DFT results

r2SCAN+rVV10 run on Si(111) covered by 1 ML H (one per top Si atom), etch step (*Si)SiF3 + H2O2(g) → *Si(OH) + SiF3(OH)(g) (H2O2 breaking the last Si-Si back bond; once the site has reacted with 2 HF), simulation cell with a 1.15 nm² cross-section parallel to the surface (remark: not checked against measurements) finished: adsorption energy before reaction (negative if bound) = -0.31 eV, reaction energy ΔE = E(separated products) − E(separated reactants) = -5.24 eV, energy of the adsorbed products relative to the separated reactants, before desorption = -5.67 eV, product desorption energy = 0.43 eV
HSE06-D3(BJ)//r2SCAN+rVV10 run on Si0.5Ge0.5(100)-(2×1), with one H on each dimer atom, etch step (*GeH)(*Si)2SiH + HCl(g) → (*GeH)(*Si)SiHCl + *SiH (HCl breaking the Si-Si back bond), at the Si that starts bonded to H at 1.49, Si at 2.35, Si at 2.36 and Ge at 2.46 Å, whose 2.36 Å bond breaks, 1.22 nm² cell (remark: not checked against measurements; one random arrangement of the alloy) finished: reactant adsorption energy (negative if bound) = -0.23 eV, reaction energy from separated reactants to product = -0.29 eV